First-principles data

trigonal TaFeCSe₂ [P3m1, trigonal] by rev-vdW-DF2 => volume 15.7 A^3/atom
InB4NAs4 [R3m], -1.2% biaxial strain in the (10-10) plane by PBE0 => volume 13.8 A^3/atom
orthorhombic rubidium hydrosulfide [Cmcm, orthorhombic], biaxially strained by -2% in the (001) plane by DFT (LDA) => volume 22.3 A^3/atom
Al4HfTiO10 [Amm2] by r2SCAN+D3(BJ)-ATM => volume 10.5 A^3/atom